DFT results

1. CeMgNi4 (F-43m, No. 216): r2SCAN rigidity modulus 59 GPa, Young's modulus (Y) 155 GPa
2. chalcopyrite LiInTe2: HSE06 formation enthalpy -0.8 eV atom⁻¹
3. RbClF (P4/mmm, No. 123): G0W0 from r2SCAN calculated G₀W₀ quasiparticle band gap 6.42 eV
4. Ti7P4 (C2/m): r2SCAN particle elongation (Gibbs–Wulff construction) 1.04, ECS flatness 1.06, percentage area of the main crystallographic form in the equilibrium habit 11 %, average surface energy of the equilibrium crystal shape 1.92 J m⁻², energy of formation of a 5 nm nanocrystal -1.002 eV atom⁻¹, sphericity Ψ of the equilibrium particle shape 0.96
5. Cs6SeCl4 (R-3c, No. 167): r2SCAN+rVV10 magnetic moment per atom 0.0 μ_B/atom
6. La2Ir2Ga (C2/c): r2SCAN formation enthalpy -0.9 eV atom⁻¹
7. La6UO12 (R-3, No. 148): r2SCAN formation enthalpy -3.7 eV atom⁻¹
8. Cs3Ag2F6 (C2/c, No. 15): r2SCAN+rVV10 calculated energy gap 0.7 eV